CdGa2O4 in I-4 by AM05 (remark: doubtful) => hole mass (harmonic mean over directions) 4.445 m_e
H2O in P42nm by LDA (remark: doubtful) => hole mass (harmonic mean over directions) 1.815 m_e
C₅Si in #156 by PBE+D3(BJ) => hole mass (harmonic mean over directions) 0.533 m_e
HfSiO₄ in #11, on the lattice of HfTiO4 by r²SCAN => hole mass (harmonic mean over directions) 2.056 m_e
GaPO₄ in #82, +3.6% uniaxial strain along [110], other dimensions held by LDA (remark: doubtful) => hole mass (harmonic mean over directions) 4.195 m_e
B₅P₃As₂ in #160, +3% biaxial strain in the (0001) plane, other dimensions held by r²SCAN => hole mass (harmonic mean over directions) 0.254 m_e, energy relative to the unstrained cell 27.24 meV/atom, mean in-plane stress, positive in tension 11.23 GPa
Bi2FeAlO6 in R3, +1.5% biaxial strain in the (0001) plane by GGA-PBE (remark: doubtful) => hole mass (harmonic mean over directions) 4.427 m_e
KBe2BO3F2 in R32, -1.6% uniaxial strain along [11-20] by GGA-PBEsol (remark: doubtful) => hole mass (harmonic mean over directions) 2.262 m_e
B6PN5 in P31m by GGA-PBE => hole mass (harmonic mean over directions) 0.664 m_e
GaAlSe₃ in #12 by GGA-PBEsol (remark: doubtful: the gap is so narrow that the bands may be inverted) => hole mass (harmonic mean over directions) 0.405 m_e
PbSrZr₂O₆ in #123 by SCAN (remark: doubtful) => hole mass (harmonic mean over directions) 1.520 m_e
Ge₄SSe₇ in #5, +1.5% biaxial strain in the (010) plane, other dimensions held by PBE+D3(BJ) (remark: doubtful) => hole mass (harmonic mean over directions) 0.522 m_e
CdZnNb₂S₇ in #5, +1.5% biaxial strain in the (001) plane, other dimensions held by GGA-PBEsol => hole mass (harmonic mean over directions) 0.548 m_e, energy relative to the unstrained cell 1.983 meV/atom, mean in-plane stress, positive in tension 1.177 GPa
Sn₃SiC₄ in #215 by TPSS => hole mass (harmonic mean over directions) 0.548 m_e
Hf₃SnO₈ in #38 by GGA-PBEsol => hole mass (harmonic mean over directions) 1.465 m_e
PbAl₂HfO₆ in #155 by GGA-PBEsol => hole mass (harmonic mean over directions) 1.216 m_e